Calculated properties

Crystal  Symmetry  System  lab value  Method  Remark  Result
Ge4Si3Ta  P-43m, cubic  -  -  DFT (r2SCAN)  -  V/N 23 Å^3/atom
O6TiZr2  P4_2/mnm, tetragonal  (001) surface plane, film thickness 14.1 Å  -  OFR2  -  ionization potential 4.5 eV
C5TiZr4  C2/m, monoclinic  Zr-site Na (site 1 of 2), 1-in-12 replacement  -  DFT (PBEsol)  -  energy of substitution 7.3 eV
Ca4PdPt2  R-3m, rhombohedral  -  -  SevenNet-0 (machine-learned potential)  -  G_H 23.77 GPa; Young's modulus (Voigt–Reuss–Hill average) 62.44 GPa; elastic tensor component C11 85.96 GPa; elastic tensor component C12 43.31 GPa; elastic tensor component C13 39.16 GPa; elastic tensor component C33 86.51 GPa
AgAs4La2Ni3  P-4m2, tetragonal  -  -  PBEsol+DMFT  -  max. long-lived d moment (PM state) 0.120 μB; maximum short-time (τ = 0) d-shell moment 0.994 μB; quasiparticle mass enhancement 1.270
AsNb2P  C2, monoclinic  P-site Bi (site 2 of 2), 1-in-9 replacement  -  SG4  doubtful: it includes the strain energy of another functional's geometry  energy of substitution 3.5 eV
Ca2Cu4PSi3  P4mm, tetragonal  P-site As, 1-in-4 replacement  -  DFT (PBEsol)  -  energy of substitution 0.4 eV
GeHfMo  Pnma, orthorhombic  -  -  MACE-MPA-0 (machine-learned potential)  -  V/N 17 Å^3/atom
HfNTi3  Pmn2_1, orthorhombic  neutral native Hf interstitial, 30-atom simulation cell  -  r²SCAN-L  -  DOS near E_F (about ±0.4 eV) 0.781 states/eV per atom
Co3Mo  Pmmn, orthorhombic  (001) surface plane, film thickness 8.8 Å  -  DFT (r2SCAN)  doubtful  average nearest-neighbor distance 2.446 Å; film thickness (nucleus to nucleus) 7.244 Å; closest atom–atom distance 2.392 Å
IrPdRh  P-3m1, trigonal  -  -  PET-OMAD-S (machine-learned potential)  -  formation enthalpy 0.0 eV atom⁻¹
Cl2Cs2I2Sn  I4/mmm, tetragonal  (100) surface plane, film thickness 8.3 Å  bulk Cl2Cs2I2Sn (I4/mmm): optical gap = 2.62 eV (powder, diffuse reflectance)  hybrid DFT (HSE06)  -  calculated VBM–CBM gap 2.7 eV